| crystal | symmetry | case | theory | remark | highest-frequency Γ mode without LO–TO splitting [1/cm] |
|---|---|---|---|---|---|
| tungsten oxide (WO2) | R3m | - | rVV10 | without LO-TO splitting | 694 |
| Hf3TaO | Pm-3m | +4.5% uniaxial strain along [110], other dimensions held | DFT (PBEsol) | without LO-TO splitting | 487 |
| ordered Cd0.75Zn0.25S0.75Te0.25 | Pm | - | Stillinger-Weber (force field) | without LO-TO splitting | 427 |
| palladium aluminum oxide (PdAlO2) | R-3m | - | DFT (r2SCAN) | without LO-TO splitting | 770 |
| TiMo3CN3 | Pm-3m | - | SevenNet-l3i5 (machine-learned potential) | without LO-TO splitting | 399 |
| LaAuO2 | R-3m | at 8 GPa | DFT (r2SCAN) | without LO-TO splitting | 686 |
| ordered Ba0.2Ca0.8Te | C2/m | (001) biaxial strain, ε = -3% | DFT (PBEsol) | without LO-TO splitting | 210 |
| intermetallic PtCu2Al2 | Cm | - | DFT (PBEsol) | without LO-TO splitting | 363 |
| ordered NbSe1.5Te0.5 | P-6m2 | - | r2SCAN+rVV10 | without LO-TO splitting | 290 |
| As4S3O | P1 | +3% (001) biaxial strain, out-of-plane dimension fixed | PET-OMAD-S+D3(BJ) (machine-learned potential) | without LO-TO splitting | 490 |
| H4SnNBr3 | R3 | - | DFT (r2SCAN) | without LO-TO splitting | 3416 |
| SrBiAsO6 | P312 | (0001) biaxial strain, ε = +1.2% | PET-OMAD-S (machine-learned potential) | without LO-TO splitting | 622 |